Computed values

Formula, Space group, System, Method, Remark, Isotropic ²⁹Si hyperfine coupling a [MHz], Axial ²⁹Si hyperfine coupling b (A∥ = a + 2b) [MHz]
4H-SiC, P63mc, "As on Si's site next to vanadium (V, which isn't a vacancy) on Si's site, 4H polytype, charge 0, spin 1, on the hexagonal site of Si and the quasi-cubic site of Si, about Cs symmetry, nucleus: Si with 4 C at 1.84 to 1.90 Å, 3.1 Å from the atom with the most spin, mean of 2 alike", DD-PBE0 on HSE06 geometries, the isotropic part lacks core polarization, -14.8, -0.95
Si, -, "Ti_i defect, charge 0, spin 1, about C3v symmetry, nucleus: Si with 4 Si at 2.35 to 2.42 Å and 1 Ti at 2.75 Å, 2.75 Å from the atom with the most spin, mean of 3 alike", PBEsol on HSE06 geometries, the ground state is unsure; the isotropic part lacks core polarization, -1.11, -4.45